Computed values

SrBaZr2O6 (P4/mmm)
functional: PET-OMAD-S+D3(BJ) (machine-learned potential)
mean atomic volume: 14.1 Å^3/atom

Mg4As2O9 (P-3c1)
functional: PET-MAD-S 1.6 (machine-learned potential)
wavenumber of the lowest-lying optical phonon at the Brillouin zone centre (negative if imaginary): 99.37 cm^-1